DFT results

r2SCAN gives the 15 O atoms (those within 4 Å of the defect) at an O vacancy holding two H (charge 0; as two H on metals; the missing O was bonded to 3 In; nearest metals In at 1.7 Å, In at 2.3 Å, In at 2.3 Å, In at 3.1 Å and In at 3.6 Å) in amorphous multicomponent oxide with In, Ga and Zn cations in a mole ratio of 10:1:1 (remark: not checked against measurements; a learned potential made the glass) a mean O 1s binding energy shift in the initial-state approximation, relative to the same atoms without the defect of 0.02 eV.

LAK on r²SCAN geometries predicts that an O atom (neighbours Zn at 1.96 Å (which has 4 O), Zn at 2.09 Å (4 O), In at 2.20 Å (6 O), In at 2.40 Å (6 O); H at 2.23 Å; 2.23 Å from the defect) at interstitial H (charge 0; as H on metal; nearest metals Zn at 1.7 Å, Zn at 1.9 Å, Zn at 2.5 Å, Zn at 3.1 Å and Zn at 3.1 Å) in amorphous InZnO_x (In/Zn = 1/1) (remark: a learned potential made the glass; the structure isn't a minimum in HSE06; this form is never the stable one in HSE06) has an isotropic hyperfine interaction constant of the ¹⁷O nucleus of -57.1 MHz, a ¹⁷O hyperfine coupling A$_{xx}$ (smallest-magnitude principal value) of -36.0 MHz, a ¹⁷O HFC tensor principal value of intermediate magnitude of -36.3 MHz and a largest-magnitude principal value of the ¹⁷O hyperfine tensor of -98.9 MHz.

r²SCAN+rVV10 gives the band of the O-H stretch of OH bonded to Hf (the 2nd highest in wavenumber of 3 such; one mode per cell) at the reacting site before the step Hf-O-H* + SiH3(NiPr2) → Hf-O-SiH3* + HNiPr2 (earlier: HfCl4 binds at O-H and loses Cl as HCl, then H2O replaces the grafted group's Cl with OH, releasing HCl (three times)) on α-cristobalite SiO$_{2}$(101) surface with 4.9 single silanol groups per nm² (1.6 nm² surface cell) (remark: such values missed their lab check in r2SCAN+rVV10) a harmonic vibrational frequency of 3852 cm^-1, an anharmonic wavenumber estimated from a Morse potential of 3667 cm^-1 and a vibrational wavenumber in the harmonic approximation with hydrogen exchanged for deuterium of 2806 cm^-1.

PBEsol predicts that wurtzite ZnO with 6.25% uncompensated vacancies on the oxygen sublattice (Zn$_{48}$O$_{45}$ supercell, cell relaxed to zero stress, no domain walls) (remark: not checked against measurements) has an e33 piezoelectric coefficient of 1.11 C/m2, an e31 piezoelectric coefficient of -0.52 C/m2, an e15 piezoelectric coefficient of -0.39 C/m2 and an effective piezoelectric stress coefficient e$_{31}$,f of a clamped film of -1.04 C/m2.

rev-vdW-DF2 predicts that cyclo[CH2CH2CH2CH2CH2] adsorbed on N-terminated ε-TaN(10-11) (remark: this method missed its lab check) has an energy of adsorption (negative = exothermic) of -0.77 eV and a formation energy ΔE$_{f}$ with respect to gaseous CH$_{4}$ and H$_{2}$ of 2.68 eV.

rev-vdW-DF2 predicts that the reaction Ru(CH3)Cp(CO)2(g) + 14 H2O(g) → Ru(s) + 8 CO2(g) + 18 H2(g) (remark: this method missed its lab check, putting depositions too far uphill) has a reaction energy (electronic) of 5.32 eV, a reaction Gibbs energy at 200 °C with all gaseous species at partial pressures of 1 bar of -3.19 eV, a reaction Gibbs energy at 300 °C with all gaseous species at partial pressures of 1 bar of -4.31 eV and a reaction Gibbs energy at 400 °C with all gaseous species at partial pressures of 1 bar of -5.48 eV.

scalar-relativistic r²SCAN gives the isolated neutral He–Cr diatomic system (lowest electronic state found, classical scattering, repulsive part of the potential, vs. center-of-mass energy) (remark: not checked against measurements) a momentum-transport cross section for collisions at 100 eV of 1.23 Å², a momentum-transport cross section for collisions at 300 eV of 0.571 Å², a momentum-transport cross section for collisions at 1000 eV of 0.220 Å² and a momentum-transport cross section for collisions at 3000 eV of 0.0722 Å².

ωB97M-V/C-PCM//B3LYP-D4 gives the aqueous cleavage of the Si-O bond of SiF3-OSO2OH (a cluster model of SiO2 in sulfuric acid) by OH⁻ (associative attack at 1 molar etchant, with 3 more water molecules included explicitly) (remark: this method missed its lab check; the change with temperature is unreliable) a log10 of the Eyring rate constant per bond (s⁻¹) at 80 °C and 1 M etchant of 9.7.